Q: What does HSE06 give for a-HfO₂/a-In₂O₃ interface with a nearby oxygen vacancy (4.2 Å into the amorphous In₂O₃ from interface 2, site bonded to 4 In, EF at the VBM of amorphous In₂O₃, vs. O₂ molecules) (remark: one site in one model; the defect moves or rebonds away from this site; not converged with the cell's size; a lower structure may be missing; not checked against measurements)?
A: The E^f (q = +2) is -3.76 eV.

Q: What does scalar-relativistic LDA give for an isolated pair of neutral Se and Xe atoms (lowest electronic state found, relative to the separate atoms) (remark: not checked against measurements)?
A: The potential energy of interaction with the atoms 3.5 Å apart is -0.159 eV.

Task: estimate the HSE06 ΔSCF on r2SCAN+rVV10 geometries result for a C atom (bonded to 3 H and C; one of 3 alike) of intact adsorbed (2,4-dimethylpentadienyl)(ethylcyclopentadienyl)ruthenium on hydroxylated monoclinic HfO2(-111), with 2.3 terminal OH and 2.3 bridging OH per nm² (coverage 0.76 per nm²) (remark: not checked against measurements).
Answer: core-level C 1s binding-energy shift (relative to C bonded to 3 H and C in gaseous Ru(EtCp)(dmpd), 1.51 Å from its heavy neighbour) -0.26 eV

Q: What does HISS give for a molybdenum dopant on a zirconium site in monoclinic ZrO₂ (spin-polarized, total moment 1 μB at charge state +1 and 2 μB at charge state 0) (remark: such barriers missed their lab check, and real ones can be far lower)?
A: The classical electron capture barrier at charge +1 from the configuration coordinate diagram is 0.87 eV and the activation barrier for capture of an electron at charge +1, Marcus model is 0.97 eV.

Task: estimate the r2SCAN result for H trapped at a vacancy in Pd in Fm-3m (H next to 3 Pd) (remark: run without spin, though r2SCAN would give the crystal moments).
Answer: binding energy of interstitial hydrogen to the vacancy excluding ZPE (positive for attraction) 0.25 eV and ZPE-corrected binding energy of interstitial hydrogen to the vacancy (positive for attraction) 0.14 eV

Q: What does r2SCAN give for Cl on the Ru site at the coincidence interface between RuAl(110) and Si-terminated 3C-SiC(111) (one solute atom per 1.64 nm², with SiC strained 0.8% and -1.3% to fit a 13:20 surface-cell match at 16.1° rotation) (remark: not checked against measurements; an idealized interface, with no sites tried inside the SiC; the host has moments that may be an artifact; includes a transfer of charge that parted faces wouldn't have)?
A: The bulk-to-surface segregation energy (substitutional in RuAl to the SiC fracture face, negative when the surface is preferred) is -5.45 eV.

Task: estimate the HSE06 ΔSCF on r2SCAN+rVV10 geometries result for a C atom (in C10H10ClHf; bonded to H, 2 C and Hf; one of 10 alike) of the adsorbed product of the step O-H* + HfCp2Cl2 → O-Hf(C5H5)2Cl* + HCl on α-cristobalite SiO₂(101) surface with 4.9 single silanol groups per nm² (at a coverage of 0.61/nm²) (remark: its lab check passed, but had no case like this; the product may have lower forms).
Answer: C 1s core-level binding energy (CLBE, from the surface's pre-adsorption vacuum level, aligned to one measured peak) 290.65 eV

Q: What does PBE0-D3(BJ) give for the gas-phase reaction SeH(SMe) → SeH + SMe?
A: The length of the Se-S bond to the dissociating ligand before dissociation is 2.180 angstrom, the total Wiberg-Mayer bond index to the leaving ligand is 1.02, the k_rel (relaxed force constant) of the bond undergoing dissociation is 236 N/m, the QTAIM charge of the leaving ligand in the reactant is -0.09 e and the electronic dissociation energy with fragments kept at their geometries in the reactant is 256 kJ mol⁻¹.

Q: What does HSE06 give for a boron dopant on a silicon site in 4H-SiC (ground-state configuration in each charge state) (remark: not checked against measurements)?
A: The P_min (q = -1, EF at VBM), lowest principal value of the elastic dipole tensor Pij (P > 0 for expansion) is -10.5 eV, the elastic dipole P_mid (intermediate eigenvalue, positive for outward expansion of the crystal), charge -1, EF = VBM is -10.5 eV and the largest eigenvalue of the defect force-dipole tensor at charge -1, with the Fermi level at the valence band edge (positive when the defect expands the lattice) is -6.1 eV.

Q: What does r2SCAN give for InP (F-43m) with S replacing 3.7% of the P atoms (7.3×10²⁰ cm⁻³) (ordered doping with neutral centers, lattice parameters constrained to undoped r2SCAN+rVV10 values, excluding spin-orbit coupling) (remark: not checked against measurements)?
A: The n/ND is 1.

Task: estimate the r2SCAN result for an O atom (bonded to 1 In and 3 Zn; to 1 In and 4 Zn without the defect; 3.83 Å from the defect) at interstitial H (charge -1; as H on metal; nearest metals In at 2.0 Å, In at 2.1 Å, Zn at 2.4 Å, Zn at 2.6 Å and Zn at 2.7 Å) in In-Zn-O in the amorphous phase (In:Zn at. ratio 1:3) (remark: such values missed their lab check; a learned potential made the glass; usually not the lowest form at this charge).
Answer: NQCC C_Q for ¹⁷O 2.07 MHz and electric field gradient asymmetry parameter 0.66

Task: estimate the RPBE result for Ge in Fd-3m (under a constant hydrostatic pressure of 4 GPa, in tension along [111], other stresses relaxed, stress and strain counted from the hydrostatic state).
Answer: σ_true at 15% tensile strain 13.9 GPa, σ_true at 17.5% tensile strain 14.6 GPa, σ_true at 20% tensile strain 14.7 GPa, σ_true at 22.5% tensile strain 14.5 GPa and σ_true at 25% tensile strain 14.2 GPa

Task: estimate the rev-vdW-DF2 result for Mo(CH₃) adsorbed on the Mo(321) surface (remark: some starts fell apart, so it may be short-lived).
Answer: q_ads (Bader) -0.45 e, ΔΦ_ads at an area of 1.11 nm² per adsorbate -0.30 eV and highest harmonic wavenumber of the adsorbate 2889 cm-1

Q: What does ωB97M-V//ωB97X-D3(BJ) give for the gas-phase dissociation SiCl4(NHMe2)⁺ (in loosely held pieces) → SiCl3(NHMe2) + Cl⁺ (remark: not checked against measurements)?
A: The ΔE_diss(0 K) is 9.21 eV.

Task: estimate the ωB97X-D3(BJ) result for gaseous BCl2NHNH2.
Answer: permanent electric dipole moment (μ) 1.54 D

Task: estimate the PBEsol result for rutile TiO2 ((100) film strained 25% of the way to the lattice of SnO2, space group Pnn2, the ideal rutile cell's axes) (remark: the same calculation in PBEsol on the r2SCAN+rVV10 structure missed its lab check).
Answer: optical dielectric constant ε_opt (E ∥ a) 7.19, electronic dielectric constant ε∞ along b 7.39 and cc component of the high-frequency dielectric tensor ε∞ 8.22